First-principles data

When SiCl4 adsorbed on fluorinated α-Al2O3(0001), with 15.3 bridging F per nm² (coverage 0.73 per nm², intact) is calculated with HSE06-D3//r²SCAN+rVV10 (remark: not checked against measurements), the Ead (negative values indicate attraction to the surface) is -0.45 eV.

When an O atom (bonded to 1 In and 3 Zn at 1.91 to 2.22 Å) in amorphous In-Ga-Zn oxide (In:Ga:Zn = 3:1:2) (defect-free, quenched sample 6) is calculated with LAK on r²SCAN geometries (remark: such values missed their lab check; a learned potential made the glass), the NQCC C_Q for ¹⁷O is 4.18 MHz.

We ran r2SCAN on an O atom (bonded to 2 Ga and 2 Zn at 1.93 to 2.19 Å) in amorphous phase of In-Ga-Zn-O with 2:1:3 cation stoichiometry (pristine structure from quench run 2) (remark: such values missed their lab check; a learned potential made the glass) and found that its NQCC C_Q for ¹⁷O is 3.50 MHz and its quadrupolar asymmetry parameter ηQ is 0.22.

When gaseous ScCl3(CO) (name: carbonyltrichloroscandium) is calculated with ωB97M-V//ωB97X-D3(BJ) (remark: not checked against measurements), the vertical ionization energy is 11.38 eV, the adiabatic ionization energy (AIE) is 10.62 eV, the vertical electron affinity is 1.14 eV, the adiabatic electron affinity is 1.92 eV and the negative-ion vertical detachment energy is 2.63 eV.